1. Mo2STe3 in P3m1: rev-vdW-DF2 calculated energy gap 0.24 eV